Computed values

We ran r2SCAN+rVV10 on C2H2 adsorbed on bare monoclinic ZrO2(-111) (coverage 0.75 per nm², intact) and found that its length of the shortest adsorbate-to-surface C-Zr bond is 2.30 Å, its length of the shortest adsorbate-to-surface C-O bond is 1.40 Å, its largest Δd(C-C) on adsorption is 0.138 Å and its largest C-H bond length change upon adsorption is 0.031 Å.